First-principles data

Within r2SCAN, a (110)-oriented lead monoselenide surface in Fm-3m, #225 (slab thickness 17.5 Å, 1×1 surface unit cell, geometry optimized, interplanar distance at the cut 2.18 Å, mixed Pb/Se termination on both faces, uppermost Se atom) is found to have an out-of-plane displacement Δz from the bulk site (positive outward) of -0.10 Å, a lateral displacement relative to the bulk-terminated position of 0.00 Å, a Bader charge of -0.90 e and a minimum Se-Pb distance of 2.819 Å.